With PBEsol ΔSCF on r²SCAN+rVV10 geometries, we obtain for an O atom (in CH2O; bonded to C, and to Si of the surface; accepting an H bond from O) of reacted HCHO (turned into CH3O2 (with OH from the slab, on Si)) on α-quartz SiO2(0001) with 9.7 geminal silanols per nm² (coverage 0.70 per nm²) (remark: its lab check passed, but had no case like this; other products may be lower) an O 1s core-level binding energy (CLBE, from the surface's pre-adsorption vacuum level, aligned to one measured peak) of 538.30 eV and an O 1s binding energy shift relative to the substrate peak of 0.32 eV.

Calculations on a surface O atom (bonded to H and 2 Al, and to Ti of the adsorbate; donating 2 H bonds to O; level with the adsorbate-free surface's top heavy atom; one of 3 alike) beside intact adsorbed TiI4 on hydroxylated α-Al2O3(0001) slab carrying 15.3 bridging OH groups per square nanometer of surface (surface concentration Γ = 0.73 nm⁻²) with HSE06 ΔSCF on r²SCAN+rVV10 geometries (remark: its lab check passed, but had no case like this) yield an O 1s core-level binding energy (CLBE, from the surface's pre-adsorption vacuum level, aligned to one measured peak) of 535.93 eV and an O 1s binding energy shift relative to the substrate peak of 1.77 eV.

With HSE06 ΔSCF on r²SCAN+rVV10 geometries, we obtain for a surface O atom (bonded to H and In; accepting an H bond from O; 0.1 Å above the adsorbate-free surface's top heavy atom) beside intact adsorbed pyridine on amorphous InGaZnO4 with 6.9 OH per nm² (coverage 0.86 per nm²) (remark: its lab check passed, but had no case like this; one small patch, and a learned potential made the glass; the surface is metastable, as it has a lower form; a bond of the surface opens) an O 1s core-level binding energy (CLBE, from the surface's pre-adsorption vacuum level, aligned to one measured peak) of 535.91 eV and an O 1s binding energy shift relative to the substrate peak of 1.38 eV.

With HSE06 ΔSCF on r²SCAN+rVV10 geometries, we obtain for a surface O atom (bonded to H and Hf; accepting an H bond from O, donating an H bond to O; 1.5 Å below the surface's top heavy atom; one of 2 alike) of amorphous HfO2 with 6.7 OH groups/nm² (remark: its lab check passed, but had no case like this; one small patch, and a learned potential made the glass) an O 1s binding energy (referenced to the vacuum level, calibrated to one measured line) of 535.17 eV and an O 1s binding energy shift relative to the substrate peak of 0.82 eV.